First-principles data

- IrSi/Si (111) stack, with Ge segregation: r²SCAN with HSE06 band edges (remark: this method failed its lab check) Schottky barrier height for electrons 0.74 eV, Schottky barrier height for holes 0.38 eV
- a-SiO2/mostly crystalline HfO2 interface with a 75/25 Pa/B mixed-oxide layer: r²SCAN with HSE06's opening (remark: a learned potential made the glass) theoretical slab band-gap energy 4.138 eV
- cubic ZrO2 (111) on a ZnSnSb2 (101) substrate: r²SCAN+rVV10 with HSE06 band edges valence band step from ZnSnSb2 to ZrO2 -4.21 eV, conduction band step from ZnSnSb2 to ZrO2 0.42 eV
- HfB12 (110)/AlInAs2 (100) [zincblende (110)]: r²SCAN+rVV10 (remark: this method failed a lab check: work of separation) work of separation (WoS) 2.10 J m-2
- film of crystalline Zr3TiN4 on amorphous ZrO2, with 7 interfacial O atoms per nm²: r2SCAN (remark: a learned potential made the glass) work function Φ of the detached electrode 5.010 eV
- Pt (100)/Ga4GeO8 (20-1): r²SCAN+rVV10 (remark: this method failed a lab check: work of separation) work of separation (WoS) 0.64 J m-2
- ScAl3 (110)/AlInP2 (100) [zincblende (110)]: r²SCAN+rVV10 (remark: this method failed a lab check: work of separation) work of separation (WoS) 1.88 J m-2
- LaMg (100)/FeNi (001): r²SCAN+rVV10 work of separation (WoS) 3.06 J m-2, shortest nearest-neighbour distance across the interface 2.50 Å, ΔΦ (LaMg relative to FeNi) -2.01 eV
- film of crystalline AgTc on amorphous HfO2: r²SCAN with HSE06 band edges (remark: a learned potential made the glass; doubtful) Schottky barrier height for holes 3.778 eV
- FeSe2 (101)/AlInAs2 (001) [zincblende (100)]: r²SCAN+rVV10 work of separation (WoS) 0.82 J m-2, shortest nearest-neighbour distance across the interface 2.55 Å, interfacial dipole energy 0.88 eV
- Bi2O2Se (103)/Cs2HgO2 (101): r²SCAN+rVV10 work of separation (WoS) 0.62 J m-2, shortest nearest-neighbour distance across the interface 2.20 Å, interfacial dipole energy 3.16 eV
- GaSb (100)/YInO3 (10-10): r²SCAN+rVV10 work of separation (WoS) 1.21 J m-2, shortest nearest-neighbour distance across the interface 1.89 Å, interfacial dipole energy 1.31 eV